First-principles data

strontium hydride bromide [P4/nmm, no. 129] / DFT (r2SCAN) / mean refractive index change per unit pressure: 14.95 10⁻³ per GPa / highest photoelastic stress coefficient: 3.11 per TPa / maximum acousto-optic figure of merit M2 for longitudinal waves: 13.9 10⁻¹⁵ s³/kg
Ag2ZrCl6 [P-31m] / DFT (r2SCAN) / mean refractive index change per unit pressure: 25.80 10⁻³ per GPa / highest photoelastic stress coefficient: 80.34 per TPa / maximum acousto-optic figure of merit M2 for longitudinal waves: 52.19 10⁻¹⁵ s³/kg / Brillouin figure (n⁷p²/ρv)_max: 1381 10⁻⁹ m² s/kg
Rb₂Pb₂O₃ [I2₁3, no. 199] / r2SCAN+rVV10 / mean refractive index change per unit pressure: 32.50 10⁻³ per GPa / highest photoelastic stress coefficient: 49.23 per TPa / maximum acousto-optic figure of merit M2 for longitudinal waves: 79.8 10⁻¹⁵ s³/kg / Brillouin figure (n⁷p²/ρv)_max: 713 10⁻⁹ m² s/kg
strontium zinc oxysulfide [P6₃mc, no. 186] / r2SCAN+rVV10 / mean refractive index change per unit pressure: 2.15 10⁻³ per GPa / highest photoelastic stress coefficient: 9.58 per TPa / maximum acousto-optic figure of merit M2 for longitudinal waves: 1.40 10⁻¹⁵ s³/kg / Brillouin figure (n⁷p²/ρv)_max: 93.0 10⁻⁹ m² s/kg
CsSi₄(SeH)₃Se₇ [R3, no. 146] / r2SCAN+rVV10 / mean refractive index change per unit pressure: 111.67 10⁻³ per GPa / highest photoelastic stress coefficient: 62 per TPa / maximum acousto-optic figure of merit M2 for longitudinal waves: 253.2 10⁻¹⁵ s³/kg / Brillouin figure (n⁷p²/ρv)_max: 1628.1 10⁻⁹ m² s/kg
NZP-type caesium zirconium phosphate / r2SCAN+rVV10 / mean refractive index change per unit pressure: 1.07 10⁻³ per GPa / highest photoelastic stress coefficient: 5.9 per TPa / maximum acousto-optic figure of merit M2 for longitudinal waves: 0.42 10⁻¹⁵ s³/kg / Brillouin figure (n⁷p²/ρv)_max: 21.1 10⁻⁹ m² s/kg
Rb₂HfBr₆ [P-3m1, no. 164] / r2SCAN+rVV10 / mean refractive index change per unit pressure: 49.72 10⁻³ per GPa / maximum acousto-optic figure of merit M2 for longitudinal waves: 82.4 10⁻¹⁵ s³/kg / Brillouin figure (n⁷p²/ρv)_max: 593.9 10⁻⁹ m² s/kg
CsScSn2O6 [P-31m] / r2SCAN+rVV10 / mean refractive index change per unit pressure: 8.65 10⁻³ per GPa / highest photoelastic stress coefficient: 16.2 per TPa / maximum acousto-optic figure of merit M2 for longitudinal waves: 9.57 10⁻¹⁵ s³/kg / Brillouin figure (n⁷p²/ρv)_max: 136.3 10⁻⁹ m² s/kg